We ran rev-vdW-DF2 on H2O adsorbed on Al/Co-terminated CoAl(110) precovered with 6.6 AlCl per nm² (0.91 nm² cell) (remark: an adsorbed state may be short-lived) and found that its nearest surface Co distance from adsorbate O is 2.20 angstrom and its longest intra-adsorbate O-H bond length is 0.99 angstrom.